With DFT-r2SCAN, we obtain for the (10-10) facet of hexagonal ScFeGe [P-62m, No. 189] a γ_surf of 1.73 J m⁻².